PBEsol on r2SCAN+rVV10 geometries run on shorted FeCAP made of (001)-oriented Pca21 Hf0.5Zr0.5O2 and (111)-oriented, titanium-terminated TiN electrodes, 8 cation planes thick, ordered alloy, rock-salt TiN strained to fit the film, abrupt single-domain model, polarization counted from cubic fluorite, with 1/2 F added for each outermost cation at its top interface, polarized toward the top interface (remark: not checked against measurements; sensitive to spin; the reference film became distorted at an interface) finished: shift of the top interface's electron barrier from the stoichiometric interface's = 0.36 eV
r2SCAN+rVV10 run on short-circuited Pt/BaTiO3/Pt heterostructure (tetragonal P4mm film, all layers (001)-oriented), 17 cation planes thick, ending in TiO2, fcc Pt strained to fit the film, abrupt single-domain model, with Nb in place of all the outermost cations at its top interface, polarized toward the top interface (remark: not checked against measurements; carriers spilled into the film in r2SCAN+rVV10, so barriers and fields reflect a pinned band edge, not the interface in the reference capacitor) finished: shift of the top interface's electron barrier from the stoichiometric interface's = 1.00 eV
r2SCAN+rVV10 run on a shorted capacitor of polar (Pca21) Hf0.5Zr0.5O2 (001) between O-ended IrO2(100) electrodes, 8 cation planes thick, ordered alloy, rutile IrO2 strained to fit the film, abrupt single-domain model, polarization counted from cubic fluorite, with 1/2 O removed for each outermost cation at its top interface, polarized away from the top interface (remark: not checked against measurements; the reference film became distorted at an interface) finished: shift of the top interface's electron barrier from the stoichiometric interface's = -1.20 eV
TASK on r2SCAN+rVV10 geometries run on a shorted capacitor of wurtzite Al0.67Sc0.33N (0001) between Pt(111) electrodes, 8 cation planes thick, ordered alloy with zigzag chains of the rarer cation, fcc Pt strained to fit the film, abrupt single-domain model, with Hf in place of all the outermost cations at its top interface, polarized toward the top interface (remark: not checked against measurements) finished: shift of the top interface's electron barrier from the stoichiometric interface's = -1.35 eV